{"compound": "the second transition state in the aqueous cleavage of the Si-Ge bond of Si(GeH3)(OH)2-GeH3 (a cluster model of SiGe) by H2F3⁻", "system": "3 further explicit waters, etchant at 1 mol/L, associative path; at this point: 2 H transfers", "method": "B3LYP-D4/C-PCM", "Si–Ge distance to the leaving group [angstrom]": 2.402, "modulus of the imaginary frequency ωi [cm⁻¹]": 558}
{"compound": "TS2 of the aqueous SiH(GeH3)(OH)-GeH3 + H2O reaction (Si–Ge cleavage, cluster model of SiGe)", "system": "3 further explicit waters, in pure water, direct path with no adduct; at this point: H transfer", "method": "B3LYP-D4/C-PCM", "Si–Ge distance to the leaving group [angstrom]": 4.111, "modulus of the imaginary frequency ωi [cm⁻¹]": 830}
{"compound": "the first transition state in the aqueous oxidation of the Si-Ge bond of Si(GeH3)(OH)2-GeH3 (a cluster model of SiGe) by H2O2 with NH3", "system": "3 further explicit waters, etchant at 1 mol/L, its parts already together, multistep oxidation; at this point: Si-O forms and H transfer", "method": "B3LYP-D4/C-PCM", "Si–Ge distance to the leaving group [angstrom]": 2.394, "modulus of the imaginary frequency ωi [cm⁻¹]": 782, "r(Si–O, forming) [angstrom]": 2.843, "angle of the bond being formed to the leaving-group bond [degrees]": 77}
{"compound": "second saddle point along the reaction coordinate for Si–Ge cleavage by HF2⁻ in water (SiGe modeled as a Si(GeH3)(OH)2-GeH3 cluster)", "system": "3 further explicit waters, etchant at 1 mol/L, associative path; at this point: Si-Ge breaks", "method": "B3LYP-D4/C-PCM", "Si–Ge distance to the leaving group [angstrom]": 3.036, "modulus of the imaginary frequency ωi [cm⁻¹]": 91}
{"compound": "second intermediate in the aqueous cleavage of the Si-Ge bond of Si(GeH3)(OH)2-GeH3 (a cluster model of SiGe) by HF2⁻ with NH4⁺", "system": "3 further explicit waters, etchant at 1 mol/L, its parts already together, associative path; at this point: with the bond broken and a new group on the center", "method": "B3LYP-D4/C-PCM", "Si–Ge distance to the leaving group [angstrom]": 4.118, "interatomic distance between Si and F in the new bond [angstrom]": 1.621, "∠(new ligand–central atom–leaving group) [degrees]": 152}
{"compound": "second transition state in the aqueous cleavage of the Si-Ge bond of Si(OSiH3)3-GeH3 (a cluster model of SiGe under its native oxide) by HF2⁻", "system": "3 further explicit waters, etchant at 1 mol/L, associative path; at this point: Si-Ge breaks", "method": "B3LYP-D4/C-PCM", "Si–Ge distance to the leaving group [angstrom]": 2.759, "modulus of the imaginary frequency ωi [cm⁻¹]": 120}
{"compound": "intermediate in the aqueous oxidation of the Si-Ge bond of Si(OSiH3)3-GeH3 (a cluster model of SiGe under its native oxide) by H2O2", "system": "3 further explicit waters, etchant at 1 mol/L, multistep oxidation; at this point: adduct", "method": "B3LYP-D4/C-PCM", "Si–Ge distance to the leaving group [angstrom]": 2.446}
{"compound": "third transition state in the aqueous oxidation of the Si-Ge bond of SiH(GeH3)(OH)-GeH3 (a cluster model of SiGe) by peracetic acid", "system": "3 further explicit waters, etchant at 1 mol/L, multistep oxidation; at this point: Si-O forms, Ge-O forms, Si-Ge breaks and O-O breaks", "method": "B3LYP-D4/C-PCM", "Si–Ge distance to the leaving group [angstrom]": 2.513, "modulus of the imaginary frequency ωi [cm⁻¹]": 493, "r(Si–O, forming) [angstrom]": 2.850, "angle of the bond being formed to the leaving-group bond [degrees]": 102}
{"compound": "first Si-Ge hydrolysis transition state (SiGe cluster model SiH(SiH3)2-GeH3, aqueous)", "system": "3 further explicit waters, in pure water, direct path with no adduct; at this point: Si-O forms and Si-Ge breaks", "method": "B3LYP-D4/C-PCM", "Si–Ge distance to the leaving group [angstrom]": 3.015, "modulus of the imaginary frequency ωi [cm⁻¹]": 48, "r(Si–O, forming) [angstrom]": 1.763, "angle of the bond being formed to the leaving-group bond [degrees]": 81}
{"compound": "first transition state in the aqueous cleavage of the Si-Ge bond of Si(GeH3)(OH)2-GeH3 (a cluster model of SiGe) by HF with HCl", "system": "3 further explicit waters, etchant at 1 mol/L, its parts already together, associative path; at this point: Si-F forms and H transfer", "method": "B3LYP-D4/C-PCM", "Si–Ge distance to the leaving group [angstrom]": 2.398, "modulus of the imaginary frequency ωi [cm⁻¹]": 131, "r(Si–F, forming) [angstrom]": 2.081, "angle of the bond being formed to the leaving-group bond [degrees]": 80}
{"compound": "transition state 3 of the Si(GeH3)(OH)2-GeH3 + HF2⁻ reaction in water (Si–Ge scission pathway, cluster model of SiGe)", "system": "no further explicit waters, etchant at 1 mol/L, associative path; at this point: 2 H transfers", "method": "B3LYP-D4/C-PCM", "Si–Ge distance to the leaving group [angstrom]": 4.184, "modulus of the imaginary frequency ωi [cm⁻¹]": 850}
{"compound": "second transition state in the aqueous oxidation of the Si-Ge bond of SiH2(GeH3)-GeH3 (a cluster model of SiGe) by H2O2", "system": "3 further explicit waters, etchant at 1 mol/L, multistep oxidation; at this point: Ge-O forms, Si-Ge breaks, O-O breaks and H transfer", "method": "B3LYP-D4/C-PCM", "Si–Ge distance to the leaving group [angstrom]": 2.544, "modulus of the imaginary frequency ωi [cm⁻¹]": 309}
{"compound": "third transition state in the aqueous cleavage of the Si-Ge bond of Si(GeH3)(OH)2-GeH3 (a cluster model of SiGe) by water", "system": "3 further explicit waters, in pure water, associative path; at this point: H transfer", "method": "B3LYP-D4/C-PCM", "Si–Ge distance to the leaving group [angstrom]": 4.571, "modulus of the imaginary frequency ωi [cm⁻¹]": 728}
{"compound": "TS2 (Si–Ge bond cleavage, SiGe model cluster SiHF2-GeH3, aqueous F⁻ etchant)", "system": "3 further explicit waters, etchant at 1 mol/L, associative path; at this point: Si-O forms", "method": "B3LYP-D4/C-PCM", "Si–Ge distance to the leaving group [angstrom]": 2.442, "modulus of the imaginary frequency ωi [cm⁻¹]": 72, "r(Si–O, forming) [angstrom]": 2.441, "angle of the bond being formed to the leaving-group bond [degrees]": 84}
{"compound": "intermediate in the aqueous oxidation of the Si-Ge bond of SiH2(GeH3)-GeH3 (a cluster model of SiGe) by ClO⁻", "system": "3 further explicit waters, etchant at 1 mol/L, multistep oxidation; at this point: adduct", "method": "B3LYP-D4/C-PCM", "Si–Ge distance to the leaving group [angstrom]": 2.518, "interatomic distance between Si and O in the new bond [angstrom]": 1.932, "∠(new ligand–central atom–leaving group) [degrees]": 176}
{"compound": "TS1 structure for attack of HF on SiH2(OH)-Ge(SiH3)3 (a molecular model of SiGe) leading to Si–Ge cleavage in water", "system": "3 further explicit waters, etchant at 1 mol/L, associative path; at this point: Si-F forms and 2 H transfers", "method": "B3LYP-D4/C-PCM", "Si–Ge distance to the leaving group [angstrom]": 2.419, "modulus of the imaginary frequency ωi [cm⁻¹]": 502, "r(Si–F, forming) [angstrom]": 1.926, "angle of the bond being formed to the leaving-group bond [degrees]": 86}
{"compound": "first transition state in the aqueous oxidation of the Si-Ge bond of SiH(GeH3)(OH)-GeH3 (a cluster model of SiGe) by peracetic acid", "system": "3 further explicit waters, etchant at 1 mol/L, multistep oxidation; at this point: Si-O forms and 2 H transfers", "method": "B3LYP-D4/C-PCM", "Si–Ge distance to the leaving group [angstrom]": 2.398, "modulus of the imaginary frequency ωi [cm⁻¹]": 539, "r(Si–O, forming) [angstrom]": 2.013, "angle of the bond being formed to the leaving-group bond [degrees]": 91}
{"compound": "third transition state in the aqueous cleavage of the Si-Ge bond of SiH2(GeH3)-GeH3 (a cluster model of SiGe) by water (helped by ethylenediamine)", "system": "3 further explicit waters, etchant at 1 mol/L, associative path; at this point: H transfer", "method": "B3LYP-D4/C-PCM", "Si–Ge distance to the leaving group [angstrom]": 4.192, "modulus of the imaginary frequency ωi [cm⁻¹]": 1351}
{"compound": "the second transition state in the aqueous oxidation of the Si-Ge bond of SiH2(OH)-Ge(SiH3)3 (a cluster model of SiGe) by H2O2", "system": "3 further explicit waters, etchant at 1 mol/L, multistep oxidation; at this point: 2 H transfers", "method": "B3LYP-D4/C-PCM", "Si–Ge distance to the leaving group [angstrom]": 2.443, "modulus of the imaginary frequency ωi [cm⁻¹]": 407}
{"compound": "second intermediate (Int2) for OH⁻ attack on SiH(GeH3)(OH)-GeH3 (a cluster representing SiGe) leading to Si–Ge bond rupture in water", "system": "3 further explicit waters, etchant at 1 mol/L, associative path; at this point: with the bond broken and a new group on the center", "method": "B3LYP-D4/C-PCM", "Si–Ge distance to the leaving group [angstrom]": 4.141}
{"compound": "second intermediate in the aqueous cleavage of the Si-Ge bond of Si(GeH3)(OH)2-GeH3 (a cluster model of SiGe) by F⁻", "system": "3 further explicit waters, etchant at 1 mol/L, associative path; at this point: with the bond broken and a new group on the center", "method": "B3LYP-D4/C-PCM", "Si–Ge distance to the leaving group [angstrom]": 4.272, "interatomic distance between Si and F in the new bond [angstrom]": 1.629, "∠(new ligand–central atom–leaving group) [degrees]": 106}
{"compound": "second intermediate in the aqueous cleavage of the Si-Ge bond of Si(GeH3)(OH)2-GeH3 (a cluster model of SiGe) by water (helped by ethylenediamine)", "system": "3 further explicit waters, etchant at 1 mol/L, associative path; at this point: with the bond broken and a new group on the center", "method": "B3LYP-D4/C-PCM", "Si–Ge distance to the leaving group [angstrom]": 4.265}
{"compound": "the third transition state in the aqueous cleavage of the Si-Ge bond of Si(OSiH3)3-GeH3 (a cluster model of SiGe under its native oxide) by OH⁻", "system": "3 further explicit waters, etchant at 1 mol/L, associative path; at this point: H transfer", "method": "B3LYP-D4/C-PCM", "Si–Ge distance to the leaving group [angstrom]": 3.985, "modulus of the imaginary frequency ωi [cm⁻¹]": 1338}
{"compound": "third transition state in the aqueous oxidation of the Si-Ge bond of Si(GeH3)(OH)2-GeH3 (a cluster model of SiGe) by H2O2 with F⁻", "system": "3 further explicit waters, etchant at 1 mol/L, its parts already together, multistep oxidation; at this point: Ge-O forms, O-O breaks and 2 H transfers", "method": "B3LYP-D4/C-PCM", "Si–Ge distance to the leaving group [angstrom]": 4.420, "modulus of the imaginary frequency ωi [cm⁻¹]": 526}